cubic Ir7Hg (Fm-3m), -0.5% (111) biaxial strain; PET-MAD-S 1.6 (machine-learned potential); total energy per atom referenced to zero strain 1.301 meV/atom; mean in-plane stress σ∥ (positive = tensile) -2.860 GPa
tetragonal titanium tritelluride (P4/mmm); r2SCAN (remark: doubtful); average vF 7.813 10⁵ m/s
orthorhombic YNiAl3 (Pnma); PBEsol; cell volume per atom 17 Å³ per atom
hexagonal Hf3C2Sb (P63/mmc), +0.75% (0001) biaxial strain; BEEF-vdW; cell volume per atom 16 Å³ per atom
rhombohedral GdOH (R-3m), keeping the AcOH lattice; GAM; net spin moment 2.3 μ_B/atom
trigonal RuCuF6 (P-31c), keeping the RuAgF6 lattice; HSE06; calculated energy gap 0.5 eV
monoclinic Ti2ZnBr4 (C2/m); HSE12s; calculated energy gap 0.3 eV
monoclinic Cs2InSb (P21/m), uniaxial strain ε = -0.5% along [010]; PET-OMAD-S (machine-learned potential); cell volume per atom 47 Å³ per atom
tetragonal RbKSnCl6 (I-4); HLE16; calculated energy gap 3.1 eV
tetragonal ScZrRuIn (P4mm); PBEsol; cell volume per atom 19 Å³ per atom
orthorhombic VCo4Ga3 (Cmcm), P = 5 GPa; PBEsol; density of states within about 0.4 eV of the Fermi energy 0.744 states/eV per atom; spin polarization near the Fermi level 28.64 %; highest spin moment of any atom 0.532 μB
orthorhombic ordered Mo0.5W0.5Ge2 (Cmmm), P = 4 GPa; r2SCAN; d_max from W to its first coordination shell 2.747 Å; relative volume change -2.057 %
rhombohedral Y6WO12 (R-3), uniaxial strain ε = +1% along [0001]; PBEsol; calculated smallest direct gap 3.112 eV
monoclinic SnSi5 (P2/c); r2SCAN; electron effective mass 0.28 mₑ
cubic Ag3TlTiS4 (P-43m); PBEsol; electron effective mass 1.03 mₑ
AgCu2PS4 (I-42m); r2SCAN; formation energy from the elements -0.4 eV/atom